r2SCAN on r2SCAN+rVV10 geometries gives a surface W atom (bonded to 10 W, and to Cl of the adsorbate; level with the adsorbate-free surface's top heavy atom; one of 2 alike) beside reacted SiHCl3 (split into Cl2HSi (on W) and Cl (on W)) on bare W(110) surface (adsorbed at an areal density of 0.88/nm²) (remark: other products may be lower) a ground-state Bader charge of W of 0.15 e, a final-state Bader charge of W, including the core-hole charge of -0.42 e and a max–min spread in initial-state W 4f7/2 chemical shifts among like atoms of 0.10 eV.